Calculated properties

* Ca2SiI6 [R-3, rhombohedral]: r2SCAN+rVV10 heat of formation -1.24 eV per atom
* CaNiIn2 [Cmcm]: r²SCAN flat-surface solar absorptance 41 %, Q_LSP (−ε′/ε″) at 633 nm 0.00, reflectance R at λ = 633 nm 48 %, daylight transmittance at a film thickness of 10 nm 26 %, reflectivity difference ΔR between polarisations at λ = 633 nm 17 points, avg. imaginary dielectric constant from band-to-band transitions (800–2500 nm) 26.7
* Au3Cd5 intermetallic [I4/mcm, tetragonal]: r2SCAN+rVV10 spin polarization P of the electric current (P < 0 for minority spin) 0.0 %, r.m.s. velocity on the Fermi surface 11.91 10⁵ m/s, ωp,min over all directions 5.13 eV, ρλ 23.5 10⁻¹⁶ Ω m², ρλ along the best axis 21.9 10⁻¹⁶ Ω m², resistivity–mean free path product along the least favorable axis 24.4 10⁻¹⁶ Ω m²
* sodium lithium titanium oxide NaLi3TiO4 [I4/m, tetragonal]: r2SCAN+rVV10 heat of formation -2.54 eV per atom